1. amorphous SiO2 with 4.1×10¹⁴ OH/cm², WF6 adsorbed, 1.45 nm² cell: transition-state theory on rev-vdW-DF2//r2SCAN+rVV10 (remark: not checked against measurements; one patch of a glass that a learned potential made; the slab has a lower form) Arrhenius activation energy of molecular desorption at 250 °C 0.32 eV, lg(k_des/s⁻¹), molecular desorption, T = 150 °C 11.8, lg(k_des/s⁻¹), molecular desorption, T = 250 °C 12.6, lg(k_des/s⁻¹), molecular desorption, T = 350 °C 13.0
2. amorphous Al2O3 with 7.2×10¹⁴ OH/cm², bis(tert-butylimido)bis(dimethylamido)molybdenum adsorbed on a full inhibitor layer of bis(dimethylamino)dimethylsilane (bound by SiMe2(NMe2)2 + H* → SiC4H12N* + C2H7N; 1.8 per nm²), less one molecule per cell,, 1.11 nm² cell: transition-state theory on ωB97M-V//r2SCAN+rVV10 (remark: not checked against measurements; crowded by its periodic images; it binds more strongly between the inhibitors; one patch of a glass that a learned potential made; rates may be too high at low temperature; the slab has a lower form; with estimated vibrations) Arrhenius activation energy of molecular desorption at 250 °C 1.29 eV, lg(k_des/s⁻¹), molecular desorption, T = 150 °C 4.3, lg(k_des/s⁻¹), molecular desorption, T = 250 °C 7.3, lg(k_des/s⁻¹), molecular desorption, T = 350 °C 9.2
3. clean (110) surface of tungsten, tricarbonyl(cycloheptatriene)molybdenum adsorbed on a full inhibitor layer of acetic acid (bound by AcOH → C2H3O2* + ½ H2; 7.4 per nm²), 1.48 nm² cell: transition-state theory on r2SCAN+rVV10 (remark: not checked against measurements; with estimated vibrations) Arrhenius activation energy of molecular desorption at 250 °C 0.56 eV, lg(A/s⁻¹) for desorption of the undissociated molecule, T = 250 °C 17.9, lg(k_des/s⁻¹), molecular desorption, T = 150 °C 11.3, lg(k_des/s⁻¹), molecular desorption, T = 250 °C 12.6
4. clean (0001) surface of ruthenium, tetrakis(dimethylamido)hafnium adsorbed on a full inhibitor layer of pivalic acid (bound by tBuCOOH → C5H9O2* + ½ H2; 3.8 per nm²), less one molecule per cell,, 1.57 nm² cell: transition-state theory on rev-vdW-DF2//r2SCAN+rVV10 (remark: not checked against measurements; with estimated vibrations) Arrhenius activation energy of molecular desorption at 250 °C 0.72 eV, lg(k_des/s⁻¹), molecular desorption, T = 150 °C 10.4, lg(k_des/s⁻¹), molecular desorption, T = 250 °C 12.1
5. a-Si3N4 slab terminated by NH2 (4.3 nm⁻²) and NH (4.3 nm⁻²), Mo(CO)6 adsorbed on a full inhibitor layer of hexafluoroacetylacetone (enol) (bound by Hhfac + NH2* → C5HO2F6* + NH3; 1.7 per nm²), less one molecule per cell,, 1.16 nm² cell: transition-state theory on rev-vdW-DF2//r2SCAN+rVV10 (remark: not checked against measurements; one patch of a glass that a learned potential made; the slab has a lower form; with estimated vibrations) Arrhenius activation energy of molecular desorption at 250 °C 0.45 eV, lg(k_des/s⁻¹), molecular desorption, T = 150 °C 11.1, lg(k_des/s⁻¹), molecular desorption, T = 250 °C 12.1, lg(k_des/s⁻¹), molecular desorption, T = 350 °C 12.8
6. clean (111) surface of copper, RuO4 adsorbed on a full inhibitor layer of pivalic acid (bound by tBuCOOH → C5H9O2* + ½ H2; 3.4 per nm²), 1.48 nm² cell: transition-state theory on rev-vdW-DF2//r2SCAN+rVV10 (remark: not checked against measurements; the inhibitors move aside, over an unknown barrier; with estimated vibrations) Arrhenius activation energy of molecular desorption at 250 °C 2.29 eV, lg(k_des/s⁻¹), molecular desorption, T = 150 °C -10.3, lg(k_des/s⁻¹), molecular desorption, T = 250 °C -5.1, lg(k_des/s⁻¹), molecular desorption, T = 350 °C -1.5
7. amorphous TiO2 with 4.1×10¹⁴ OH/cm², TiCl4 adsorbed on a full inhibitor layer of bis(dimethylamino)dimethylsilane (bound by SiMe2(NMe2)2 + H* → SiC4H12N* + C2H7N; 2.0 per nm²), less one molecule per cell,, 1.46 nm² cell: transition-state theory on optB88-vdW//r2SCAN+rVV10 (remark: not checked against measurements; one patch of a glass that a learned potential made; with estimated vibrations) Arrhenius activation energy of molecular desorption at 250 °C 1.07 eV, lg(k_des/s⁻¹), molecular desorption, T = 150 °C 4.3, lg(k_des/s⁻¹), molecular desorption, T = 250 °C 6.8, lg(k_des/s⁻¹), molecular desorption, T = 350 °C 8.4
8. amorphous HfO2 with 6.7 OH per nm², (cyclopentadienyl)tris(dimethylamido)hafnium adsorbed on a full inhibitor layer of butylphosphonic acid (bound by BuPO3H2 + OH* → PC4H10O3* + H2O; 3.3 per nm²), less one molecule per cell,, 1.19 nm² cell: transition-state theory on rev-vdW-DF2//r2SCAN+rVV10 (remark: not checked against measurements; one patch of a glass that a learned potential made; with estimated vibrations) Arrhenius activation energy of molecular desorption at 250 °C 0.94 eV, lg(k_des/s⁻¹), molecular desorption, T = 150 °C 7.9, lg(k_des/s⁻¹), molecular desorption, T = 250 °C 10.0, lg(k_des/s⁻¹), molecular desorption, T = 350 °C 11.5
9. clean (110) surface of molybdenum, MoOCl4 adsorbed on a full inhibitor layer of bis(dimethylamino)dimethylsilane (bound by SiMe2(NMe2)2 → SiC6H17N2* + ½ H2; 2.0 per nm²), less one molecule per cell,, 1.54 nm² cell: transition-state theory on r2SCAN+rVV10 (remark: not checked against measurements; with estimated vibrations) Arrhenius activation energy of molecular desorption at 400 °C 6.49 eV, lg(A/s⁻¹) for desorption of the undissociated molecule, T = 400 °C 17.6, lg(k_des/s⁻¹), molecular desorption, T = 250 °C -45.0, lg(k_des/s⁻¹), molecular desorption, T = 400 °C -31.0, lg(k_des/s⁻¹), molecular desorption, T = 550 °C -22.2
10. TiN(111) with θ(O) = 1 at the next N sites and θ(H) = 1/3 on top of the O, Mo(CO)6 adsorbed, 0.93 nm² cell: transition-state theory on r2SCAN+rVV10 (remark: not checked against measurements) Arrhenius activation energy of molecular desorption at 250 °C 0.41 eV, lg(A/s⁻¹) for desorption of the undissociated molecule, T = 250 °C 16.8, lg(k_des/s⁻¹), molecular desorption, T = 150 °C 11.9, lg(k_des/s⁻¹), molecular desorption, T = 250 °C 12.9